First-principles data

With harmonic transition-state theory on optB88-vdW//rev-vdW-DF2, we obtain for the reaction AlCpI* → AlI* + (Cp)* on Al-terminated Ni2Al3(10-11) (remark: the same calculation in rev-vdW-DF2 missed its lab check on barriers; the barrier may be far too high, as the top wasn't joined to the reactant; no saddle, as the path falls straight to the products) a log10(k_1/s⁻¹), forward step, T = 200 °C of 9.7, a log10(k_1/s⁻¹), forward step, T = 300 °C of 10.3, a log10(k_1/s⁻¹), forward step, T = 400 °C of 10.7 and a log10(k_rev/s⁻¹) at 300 °C, per site at unit coverages of 5.7. Calculations on the N(CH3)2 elimination step Al(N(CH3)2)(EtCp)* ⟶ Al(EtCp)* + N(CH3)2* on a CoAl(110) slab with mixed Al/Co termination with harmonic transition-state theory on RPBE//rev-vdW-DF2 (remark: an adsorbate's ring lies on the surface, and has nearly left its metal) yield a log10(k_1/s⁻¹), forward step, T = 200 °C of 6.3, a log10(k_1/s⁻¹), forward step, T = 300 °C of 7.5 and a log10(k_1/s⁻¹), forward step, T = 400 °C of 8.4. With harmonic transition-state theory on optB88-vdW//rev-vdW-DF2, we obtain for the reaction Ir(EtCp)(chd)* → Ir(EtCp)* + chd* on Ir(211) precovered with 7.7 NH per nm² (1.82 nm² cell, chd: 1,3-cyclohexadiene) (remark: the same calculation in rev-vdW-DF2 missed its lab check on clean surfaces' barriers; an adsorbate's ring lies on the surface, and has nearly left its metal; the barrier may be too high, as the path starts above the reactants' lowest state; may be too fast, as any rise to the separated fragments isn't counted) a log10(k_1/s⁻¹), forward step, T = 200 °C of 2.3, a log10(k_1/s⁻¹), forward step, T = 300 °C of 4.2 and a log10(k_1/s⁻¹), forward step, T = 400 °C of 5.5. With harmonic transition-state theory on RPBE//rev-vdW-DF2, we obtain for the reaction SiH2I2* → SiHI2* + H* on Si-terminated CoSi2(111) precovered with 3.6 CO per nm² (simulation cell of 1.12 nm² in the surface plane) (remark: the reactant is unbound in this method, so this means little) a log10(k_1/s⁻¹), forward step, T = 200 °C of 5.8, a log10(k_1/s⁻¹), forward step, T = 300 °C of 7.0 and a log10(k_1/s⁻¹), forward step, T = 400 °C of 7.8. Calculations on Cl transfer to the surface (Ti(CH3)Cl3* → Ti(CH3)Cl2* + Cl*) on the Al-terminated Al3Ti(110) slab with a preadsorbed H layer of 17.1 atoms nm⁻² (simulation cell of 1.4 nm² in the surface plane) with harmonic transition-state theory on optB88-vdW//rev-vdW-DF2 (remark: the same calculation in rev-vdW-DF2 missed its lab check on clean surfaces' barriers; the search may have missed a lower arrangement of the layer; may be too fast, as any rise to the separated fragments isn't counted) yield a log10(k_1/s⁻¹), forward step, T = 200 °C of 11.1, a log10(k_1/s⁻¹), forward step, T = 300 °C of 11.3 and a log10(k_1/s⁻¹), forward step, T = 400 °C of 11.5. Calculations on the dissociation step *Rh(CH2CHCH2)(CO)2 → *Rh(CH2CHCH2)(CO) + *CO on H/Rh(211) with 11.2 H atoms per nm² already on the surface (simulation cell of 1.07 nm² in the surface plane) with harmonic transition-state theory on rev-vdW-DF2 (remark: this method missed its lab check on clean surfaces' barriers; may be too fast, as any rise to the separated fragments isn't counted) yield a log10(k_1/s⁻¹), forward step, T = 200 °C of 10.7, a log10(k_1/s⁻¹), forward step, T = 300 °C of 11.1, a log10(k_1/s⁻¹), forward step, T = 400 °C of 11.4 and a log10 of the reactive sticking coefficient at 300 °C, neglecting site blocking by the layer of 0.0. Calculations on the elementary step Mo(NH3)Br3* → MoBr3* + NH3* on the Mo/N termination of β-Mo2N(001) with harmonic transition-state theory on RPBE//rev-vdW-DF2 (remark: the barrier may be far too high, as the path may not begin at the reactant's lowest pose; a reactant or product has no intact minimum; further bonds break past the saddle) yield a log10(k_1/s⁻¹), forward step, T = 200 °C of 7.1, a log10(k_1/s⁻¹), forward step, T = 300 °C of 8.1 and a log10(k_1/s⁻¹), forward step, T = 400 °C of 8.8. With harmonic transition-state theory on RPBE//rev-vdW-DF2, we obtain for the surface reaction HCN* → CN* + H* over η2-CuAl(001) (Al/Cu termination, b < c < a setting) a log10(k_1/s⁻¹), forward step, T = 200 °C of 6.0, a log10(k_1/s⁻¹), forward step, T = 300 °C of 7.2, a log10(k_1/s⁻¹), forward step, T = 400 °C of 8.1, a log10(k_rev/s⁻¹) at 300 °C, per site at unit coverages of 5.0 and a log10 of the reactive sticking coefficient at 300 °C of -1.8. With harmonic transition-state theory on r²SCAN+rVV10//rev-vdW-DF2, we obtain for CH3NC(CH)N* → CH3NCCH* + N* on θ-CuAl2(101) (Al/Cu-terminated) (remark: the same calculation in rev-vdW-DF2 missed its lab check on barriers; the surface itself rearranges) a log10(k_1/s⁻¹), forward step, T = 200 °C of 1.8, a log10(k_1/s⁻¹), forward step, T = 300 °C of 4.0, a log10(k_1/s⁻¹), forward step, T = 400 °C of 5.5 and a log10(k_rev/s⁻¹) at 300 °C, per site at unit coverages of 7.9. With harmonic transition-state theory on r²SCAN+rVV10//rev-vdW-DF2, we obtain for the Langmuir–Hinshelwood step (CH3)2NNH2* + O* → CH3N(CH2)NH2* + OH* on the (0001) surface of Ru precovered with 9.8 O per nm² (simulation cell of 1.02 nm² in the surface plane) (remark: the same calculation in rev-vdW-DF2 missed its lab check on clean surfaces' barriers; may be too fast, as any rise to the separated fragments isn't counted) a log10 of the forward reaction rate per site in s⁻¹ at unit coverages and 200 °C of 0.8, a log10 of the forward reaction rate per site in s⁻¹ at unit coverages and 300 °C of 3.1 and a log10 of the forward reaction rate per site in s⁻¹ at unit coverages and 400 °C of 4.7. With harmonic transition-state theory on r²SCAN+rVV10//rev-vdW-DF2, we obtain for the reaction Ti(CH3NCH2)(N(CH3)2)2(Cp)* → Ti(N(CH3)2)2(Cp)* + CH3NCH2* on Si/Ti-terminated C54-TiSi2(131) (axes a < b < c) (remark: the same calculation in rev-vdW-DF2 missed its lab check on barriers; a bond is so stretched that an adsorbate may be little more than its pieces; the barrier may be too low, as DFT didn't follow the whole path; an earlier saddle may be higher) a log10(k_1/s⁻¹), forward step, T = 200 °C of 8.7, a log10(k_1/s⁻¹), forward step, T = 300 °C of 9.4 and a log10(k_1/s⁻¹), forward step, T = 400 °C of 9.8. With harmonic transition-state theory on rev-vdW-DF2, we obtain for the reaction SiH3Cl* → SiH2Cl* + H* on Si-terminated Mo3Si(110) precovered with 17.0 O per nm² (1.35 nm² cell) (remark: this method missed its lab check on clean surfaces' barriers; the surface itself rearranges; the layer rearranges into a lower form than its reference; it may split as it lands; the layer has a lower arrangement that the search missed; counts from the reactant's rearranged layer; the top may be too high, as its layer is in a higher form than the reactant's; the search may have missed a lower arrangement of the layer; may include a further rebuilding of the surface; only an estimate, as no saddle converged) a log10(k_1/s⁻¹), forward step, T = 200 °C of -34.1, a log10(k_1/s⁻¹), forward step, T = 300 °C of -26.2 and a log10(k_1/s⁻¹), forward step, T = 400 °C of -20.6. With harmonic transition-state theory on r²SCAN+rVV10//rev-vdW-DF2, we obtain for the reaction Pt(CH3)2(CO)2* → Pt(CH3)2(CO)* + CO* on Si-terminated PtSi(011) (axes b < a < c) precovered with 5.7 Cl per nm² (simulation cell of 1.58 nm² in the surface plane) (remark: the same calculation in rev-vdW-DF2 missed its lab check on clean surfaces' barriers; the surface itself rearranges; may be too fast, as any rise to the separated fragments isn't counted) a log10(k_1/s⁻¹), forward step, T = 200 °C of 0.1, a log10(k_1/s⁻¹), forward step, T = 300 °C of 2.5 and a log10(k_1/s⁻¹), forward step, T = 400 °C of 4.1. With harmonic transition-state theory on rev-vdW-DF2, we obtain for the reaction MoCp2Cl2* → Mo(cyclo[CCHCHCHCH])CpCl2* + H* on Mo(110) precovered with 1.7 (Cp) per nm² (simulation cell of 1.75 nm² in the surface plane) (remark: this method missed its lab check on clean surfaces' barriers; an adsorbed state may be short-lived; the barrier may be too low, as DFT didn't follow the whole path; may be too fast, as any rise to the separated fragments isn't counted) a log10(k_1/s⁻¹), forward step, T = 200 °C of 11.1, a log10(k_1/s⁻¹), forward step, T = 300 °C of 11.4 and a log10(k_1/s⁻¹), forward step, T = 400 °C of 11.6. With harmonic transition-state theory on optB88-vdW//rev-vdW-DF2, we obtain for the reaction SiF3N(CH3)2* → SiF2N(CH3)2* + F* on Si-terminated HfSi(210) (axes b < c < a) (remark: the same calculation in rev-vdW-DF2 missed its lab check on barriers; the barrier may be too low, as DFT didn't follow the whole path; DFT didn't follow the whole path) a log10(k_1/s⁻¹), forward step, T = 200 °C of 9.9, a log10(k_1/s⁻¹), forward step, T = 300 °C of 10.2, a log10(k_1/s⁻¹), forward step, T = 400 °C of 10.5, a log10(k_rev/s⁻¹) at 300 °C, per site at unit coverages of 2.0 and a log10 of the reactive sticking coefficient at 300 °C of -0.1. With harmonic transition-state theory on optB88-vdW//rev-vdW-DF2, we obtain for the reaction SiCH3* → CH3* + Si* on Si-terminated TaSi2(10-12) precovered with 11.8 Si per nm² (1.53 nm² cell) (remark: the same calculation in rev-vdW-DF2 missed its lab check on clean surfaces' barriers; the surface itself rearranges; the barrier may be too high, as the path starts above the reactants' lowest state) a log10(k_1/s⁻¹), forward step, T = 200 °C of -5.6, a log10(k_1/s⁻¹), forward step, T = 300 °C of -2.4, a log10(k_1/s⁻¹), forward step, T = 400 °C of -0.1 and a log10(k_rev/s⁻¹) at 300 °C, per site at unit coverages of -6.9. Calculations on the decomposition of Si3H8* to SiH3SiH2SiH2* + H* over Ni/Si-terminated NiSi(111) in the presence of coadsorbed CO (8.6 nm⁻²) (simulation cell of 1.16 nm² in the surface plane) with harmonic transition-state theory on r²SCAN+rVV10//rev-vdW-DF2 (remark: the same calculation in rev-vdW-DF2 missed its lab check on clean surfaces' barriers; the surface itself rearranges; the layer rearranges into a higher form than its reference, and a lower one may exist; the saddle is mainly another motion than the bond's breaking) yield a log10(k_1/s⁻¹), forward step, T = 200 °C of -0.5, a log10(k_1/s⁻¹), forward step, T = 300 °C of 1.7, a log10(k_1/s⁻¹), forward step, T = 400 °C of 3.2, a log10(k_rev/s⁻¹) at 300 °C, per site at unit coverages of -0.8 and a log10 of the reactive sticking coefficient at 300 °C, neglecting site blocking by the layer of -11.4. Calculations on the bond scission step SiH2I2* → SiHI2* + H* on the Co/Si-terminated (100) facet of CoSi decorated with Co adatoms at 20.5 nm⁻² (simulation cell of 1.17 nm² in the surface plane) with harmonic transition-state theory on RPBE//rev-vdW-DF2 (remark: an adsorbed state may be short-lived; it may split as it lands; the saddle is mainly another motion than the bond's breaking; further bonds break past the saddle) yield a log10(k_1/s⁻¹), forward step, T = 200 °C of 11.0, a log10(k_1/s⁻¹), forward step, T = 300 °C of 11.3 and a log10(k_1/s⁻¹), forward step, T = 400 °C of 11.5. Calculations on the reaction SiHCl3* → SiHCl2* + Cl* on Ni-terminated δ-Ni2Si(100) (axes b < a < c) precovered with 2.9 PF3 per nm² (1.05 nm² cell) with harmonic transition-state theory on optB88-vdW//rev-vdW-DF2 (remark: the same calculation in rev-vdW-DF2 missed its lab check on clean surfaces' barriers; the layer rearranges into a higher form than its reference, and a lower one may exist; an adsorbed state may be short-lived; it may split as it lands) yield a log10(k_1/s⁻¹), forward step, T = 200 °C of 8.0, a log10(k_1/s⁻¹), forward step, T = 300 °C of 8.8 and a log10(k_1/s⁻¹), forward step, T = 400 °C of 9.4. Calculations on RhCl(CO)2* → Rh(CO)2* + Cl* on Rh-precovered Al/Rh-terminated RhAl(110) (15.8 Rh/nm²) (simulation cell of 1.01 nm² in the surface plane) with harmonic transition-state theory on RPBE//rev-vdW-DF2 (remark: the surface itself rearranges; may be too fast, as any rise to the separated fragments isn't counted) yield a log10(k_1/s⁻¹), forward step, T = 200 °C of 9.6, a log10(k_1/s⁻¹), forward step, T = 300 °C of 10.1 and a log10(k_1/s⁻¹), forward step, T = 400 °C of 10.4. Calculations on the reaction Si2Cl6* → SiCl2SiCl3* + Cl* on Si-terminated NbSi2(10-12) precovered with 6.5 CH3 per nm² (simulation cell of 1.53 nm² in the surface plane) with harmonic transition-state theory on optB88-vdW//rev-vdW-DF2 (remark: the same calculation in rev-vdW-DF2 missed its lab check on clean surfaces' barriers; the surface itself rearranges; the layer rearranges into a higher form than its reference, and a lower one may exist; may include a further rebuilding of the surface; no saddle, and the path may rise further; may be too fast, as any rise to the separated fragments isn't counted) yield a log10(k_1/s⁻¹), forward step, T = 200 °C of -5.7, a log10(k_1/s⁻¹), forward step, T = 300 °C of -2.7 and a log10(k_1/s⁻¹), forward step, T = 400 °C of -0.6. Calculations on SiFI2* → SiI2* + F* on the Mo/Si-terminated (110) surface of tetragonal MoSi2 with harmonic transition-state theory on rev-vdW-DF2 (remark: this method missed its lab check on barriers) yield a log10(k_1/s⁻¹), forward step, T = 200 °C of -2.6, a log10(k_1/s⁻¹), forward step, T = 300 °C of 0.1, a log10(k_1/s⁻¹), forward step, T = 400 °C of 2.0 and a log10(k_rev/s⁻¹) at 300 °C, per site at unit coverages of 5.8. With harmonic transition-state theory on RPBE//rev-vdW-DF2, we obtain for the carbon-depositing step CNH2* → NH2* + C* on the (111) face of platinum a log10(k_1/s⁻¹), forward step, T = 200 °C of -10.8, a log10(k_1/s⁻¹), forward step, T = 300 °C of -6.7, a log10(k_1/s⁻¹), forward step, T = 400 °C of -3.9 and a log10(k_rev/s⁻¹) at 300 °C, per site at unit coverages of 3.8. Calculations on the reaction Ru(C6H6)(chd)* → Ru(C6H6)* + chd* on Al/Ru-terminated RuAl(110) (chd: 1,3-cyclohexadiene) with harmonic transition-state theory on RPBE//rev-vdW-DF2 (remark: the path may rise further; only an estimate, as no saddle converged; the reactant is unbound in this method, so this means little) yield a log10(k_1/s⁻¹), forward step, T = 200 °C of -6.0, a log10(k_1/s⁻¹), forward step, T = 300 °C of -2.8 and a log10(k_1/s⁻¹), forward step, T = 400 °C of -0.5. With harmonic transition-state theory on RPBE//rev-vdW-DF2, we obtain for the bond scission step IrF6* → IrF5* + F* on the Al/Ir-terminated (110) facet of IrAl at an initial coverage of 7.8 H* per nm² (simulation cell of 1.02 nm² in the surface plane) (remark: the layer rearranges into a higher form than its reference, and a lower one may exist; an adsorbed state may be short-lived; may be too fast, as any rise to the separated fragments isn't counted) a log10(k_1/s⁻¹), forward step, T = 200 °C of 12.4, a log10(k_1/s⁻¹), forward step, T = 300 °C of 12.4 and a log10(k_1/s⁻¹), forward step, T = 400 °C of 12.4. With harmonic transition-state theory on rev-vdW-DF2, we obtain for the step in which adsorbed AlH(CH3)2Cl and adsorbed NiCl react to give adsorbed AlH(CH3)Cl and adsorbed Ni(CH3)Cl on Al-terminated NiAl(100) (remark: this method missed its lab check on barriers; a bond is so stretched that an adsorbate may be little more than its pieces) a log10 of the forward reaction rate per site in s⁻¹ at unit coverages and 200 °C of 7.3, a log10 of the forward reaction rate per site in s⁻¹ at unit coverages and 300 °C of 8.2 and a log10 of the forward reaction rate per site in s⁻¹ at unit coverages and 400 °C of 8.9. Calculations on Ta(CH3O)4N* + H* → Ta(CH3O)3N* + CH3OH* on the N-terminated ε-TaN(10-11) surface with harmonic transition-state theory on rev-vdW-DF2 (remark: this method missed its lab check on barriers; the saddle is only one stage's, and another may be higher; a lower path, on which other bonds change too, may exist; a much lower path may exist; DFT didn't follow the whole path) yield a log10 of the forward reaction rate per site in s⁻¹ at unit coverages and 200 °C of -6.8, a log10 of the forward reaction rate per site in s⁻¹ at unit coverages and 300 °C of -3.2, a log10 of the forward reaction rate per site in s⁻¹ at unit coverages and 400 °C of -0.7 and a log10(k_rev/s⁻¹) at 300 °C, per site at unit coverages of 1.0. With harmonic transition-state theory on rev-vdW-DF2, we obtain for Co(acac)2* + O* → Co(acac)* + CH3C(O)2CHC(CH3)O* on Co(0001) (acac: acetylacetonate) (remark: this method missed its lab check on barriers; only an estimate, as no saddle converged) a log10 of the forward reaction rate per site in s⁻¹ at unit coverages and 200 °C of -13.3, a log10 of the forward reaction rate per site in s⁻¹ at unit coverages and 300 °C of -8.8, a log10 of the forward reaction rate per site in s⁻¹ at unit coverages and 400 °C of -5.6 and a log10(k_rev/s⁻¹) at 300 °C, per site at unit coverages of -0.9. With harmonic transition-state theory on optB88-vdW//rev-vdW-DF2, we obtain for Si2H6* → SiH3SiH2* + H* on the Si-terminated MnP-type RhSi(011) surface (b < a < c setting) with 12.6 Si nm⁻² preadsorbed (simulation cell of 1.58 nm² in the surface plane) (remark: the same calculation in rev-vdW-DF2 missed its lab check on clean surfaces' barriers; the search may have missed a lower arrangement of the layer) a log10(k_1/s⁻¹), forward step, T = 200 °C of 7.9, a log10(k_1/s⁻¹), forward step, T = 300 °C of 8.5, a log10(k_1/s⁻¹), forward step, T = 400 °C of 8.9, a log10(k_rev/s⁻¹) at 300 °C, per site at unit coverages of 2.8 and a log10 of the reactive sticking coefficient at 300 °C of -2.2. With harmonic transition-state theory on r²SCAN+rVV10//rev-vdW-DF2, we obtain for Si3H8* → SiH3SiH2SiH2* + H* on a RuSi(110) slab (CsCl type, Ru/Si-terminated) with a preadsorbed Si coverage of 14.4 nm⁻² (simulation cell of 0.97 nm² in the surface plane) (remark: the same calculation in rev-vdW-DF2 missed its lab check on clean surfaces' barriers) a log10(k_1/s⁻¹), forward step, T = 200 °C of 4.7, a log10(k_1/s⁻¹), forward step, T = 300 °C of 5.9, a log10(k_1/s⁻¹), forward step, T = 400 °C of 6.9 and a log10 of the reactive sticking coefficient at 300 °C of -6.5. Calculations on the reaction ScI3* + SiCl3* → ScI2* + SiCl3I* on Sc/Si-terminated ScSi(010) (axes c < a < b) with harmonic transition-state theory on optB88-vdW//rev-vdW-DF2 (remark: the same calculation in rev-vdW-DF2 missed its lab check on barriers; close to its periodic image, so may depend on the cell's size; only an estimate, as no saddle converged; a reactant or product has no intact minimum; further bonds break past the saddle) yield a log10 of the forward reaction rate per site in s⁻¹ at unit coverages and 200 °C of 5.9, a log10 of the forward reaction rate per site in s⁻¹ at unit coverages and 300 °C of 7.1 and a log10 of the forward reaction rate per site in s⁻¹ at unit coverages and 400 °C of 7.9. Calculations on CH3C(CH)CH3* dissociation to CH3C(C)CH3* + H* on the (110) face of Al-terminated D0₂₃ (ZrAl3-type) ZrAl3 with harmonic transition-state theory on optB88-vdW//rev-vdW-DF2 (remark: the same calculation in rev-vdW-DF2 missed its lab check on barriers) yield a log10(k_1/s⁻¹), forward step, T = 200 °C of 4.8, a log10(k_1/s⁻¹), forward step, T = 300 °C of 6.2, a log10(k_1/s⁻¹), forward step, T = 400 °C of 7.2 and a log10(k_rev/s⁻¹) at 300 °C, per site at unit coverages of 7.8.